{"formula": "gas-phase dissociative electron attachment e⁻ + GeMe3(NSi2H6) → GeMe3⁻ + NSi2H6", "xc": "ωB97M-V//ωB97X-D3(BJ)", "remark": "not checked against measurements", "thermochemical threshold energy at 0 K [eV]": 2.96}